Computed values

[r²SCAN+rVV10] Hf2 N1 Zn1 (space group P63/mmc), (10-11) surface: work function = 3.84 eV
[r2SCAN meta-GGA] dihafnium silicide (space group I4/mcm), (103) surface: work function = 3.78 eV
[r2SCAN meta-GGA] Au3 Pd4 (space group Immm), (015) surface: work function = 5.17 eV
[r2SCAN meta-GGA] La1 N2 Sr2 (space group R-3m), (0001) surface: work function = 3.40 eV
[r2SCAN meta-GGA] lutetium disilicide (space group Cmcm), (111) surface: work function = 3.96 eV
[r²SCAN+rVV10] Sc2 Te1 Y1 (space group Cmcm), (131) surface: work function = 3.19 eV
[r2SCAN meta-GGA] Ag6 Bi1 F12 (space group R-3), (3-1-21) surface: work function = 6.51 eV
[r2SCAN meta-GGA] B1 N3 Ti6 (space group P21/m), (10-3) surface: work function = 3.85 eV